Computed values

- MnPt (P4/mmm), Bi in dilute solid solution: r²SCAN (remark: it replaces Mn; with a chemical potential of -1.23 eV for the replaced atom) heat of solution from its element 2.15 eV
- GeMgO3 (Pbca), native oxygen interstitial: r2SCAN with HSE06 band edges transition level above valence band (+1/0) 1.16 eV, transition level below conduction band (+1/0) 3.84 eV, transition level above valence band (0/-1) 2.50 eV, transition level below conduction band (0/-1) 2.49 eV, transition level above valence band (-1/-2) 3.10 eV, transition level below conduction band (-1/-2) 1.90 eV
- antiperovskite Mn3NRh, interchange of one Mn atom and one Rh atom, charge: 0: r²SCAN energy to exchange two nearby atoms 1.65 eV
- Ag2BaGeSe4 (I222), selenium-site nitrogen: DD-RSH-CAM transition level above valence band (0/-1) 0.04 eV, transition level below conduction band (0/-1) 1.29 eV
- P2Sn2Sr (R-3m): r2SCAN+rVV10 formation energy -0.6 eV/atom
- (1 0 2)-oriented Bi2EuIO4 surface (P4/mmm), O-terminated, with O and EuBi2I beneath: r²SCAN moment within spheres of topmost atoms (Eu) 6.01 μB
- (1 0 0)-oriented AlIn2Sb3 surface (I-4m2), AlIn2Sb3-terminated, with AlIn2Sb3 beneath, from the bulk band edges: r2SCAN+rVV10 ionization energy 4.8 eV
- (1 0 1)-oriented AgCuIn2S4 surface (I-4), Cu-terminated, with S beneath, from the bulk band edges: r²SCAN ionization energy 5.5 eV
- CuCo(PO4)2 (P21/m), (10-1) surface, ending in 3 O over Co, from the bulk band edges: HSE06 electron affinity 7.9 eV
- O6Sr2TaY (P21/c), strontium-on-yttrium antisite: r2SCAN with HSE06 band edges emission width at 300 K (electron capture at charge 0) 0.76 eV
- IrPS (P213), Cl on S's site, in the growth that favours it most: r2SCAN with HSE06 band edges (remark: further charges may be stable) formation energy with Fermi level at valence band top (charge +1) 0.01 eV, formation energy with Fermi level at valence band top (charge 0) 2.17 eV
- (10-11)-oriented AsSc2Se surface (R-3m), terminated by half a plane of Se, with Sc beneath: r²SCAN surface energy 1.1 J/m2